Simulation summary

With DFT (LDA), we obtain for cubic Cu₆MoS₈Sn [No. 216] a hole effective mass (harmonic mean over directions) of 0.489 m₀.
Calculations on orthorhombic AgCdCuSe₂SiTe₂ [No. 39] with DFT-r2SCAN yield a hole effective mass (harmonic mean over directions) of 0.332 m₀ and a ΔE relative to the C2 configuration of 5.931 meV atom⁻¹.
With DFT (LDA), we obtain for LaSF [P4/nmm] (+1% biaxial strain in the (001) plane, other dimensions held) a hole effective mass (harmonic mean over directions) of 1.149 m₀, an energy difference ΔE with respect to the unstrained lattice of 2.820 meV atom⁻¹ and a mean in-plane stress σ∥ (positive = tensile) of 2.416 GPa.
Calculations on trigonal GaO₃Si [No. 162] with DFT-r2SCAN yield a hole effective mass (harmonic mean over directions) of 0.604 m₀.